Simulation summary

otherwise clean GaN(10-10), reaction GaCl2* → GaCl* + Cl* (decomposition of an adsorbed fragment; the group's Cl moves to a surface N atom that is two bonds from its site, and its Ga atom bonds to a surface Ga atom that is three or more bonds from its site) at two bonded surface atoms (Ga-H and N-GaCl2), 1.32 nm² cell | r²SCAN+rVV10 (remark: this method missed its lab check on barriers; a higher saddle may lie on the way; a spin crossing wasn't calculated; the surface rearranged as it relaxed) | activation energy 2.81 eV | reverse barrier 0.37 eV
hydroxylated bixbyite Y2O3(111), with 3.1 bridging OH per nm², reaction O-H* + ZnEt2 → O-ZnEt* + C2H6 (first ligand exchange), 1.94 nm² cell | r²SCAN+rVV10 (remark: this method missed its lab check on barriers) | Ea from the adsorbed state 1.06 eV | apparent activation energy (TS relative to the separated reactants) -0.39 eV | backward barrier from the adsorbed products 1.12 eV | max(Ej − Ei) over all states i and later states j of the reaction path, including the desorbed state 1.06 eV
hydrogenated amorphous silicon-carbon alloy (a-SiC:H) with 42 at.% H (model composition Si40C44H60), reaction Si-Si + HBr → Si-Br + H-Si of one molecule with one Si-Si bond, at the bond with the lowest TS energy found | r²SCAN+rVV10 (remark: barely checked against measurements; the glass is a bond-switching model; probably about 0.2 eV too low, to judge by coupled cluster on molecules) | ETS − E(lowest state of the molecule beside the bond) 0.84 eV
otherwise H-terminated Si(001)-(2×1) with rebonded SB steps, reaction C2H4(g) → C2H4* (addition to dangling bonds; one C atom bonds to each site) at the two atoms of the upper terrace's last dimer (bare Si and bare Si), 4.73 nm² surface cell | HSE06-D3(BJ)//r²SCAN+rVV10 with a CCSD(T) cluster correction (remark: r2SCAN+rVV10 missed its lab check on barriers) | Ea from the adsorbed state 0.08 eV | apparent activation energy (TS relative to the separated reactants) -0.18 eV | reverse barrier 1.99 eV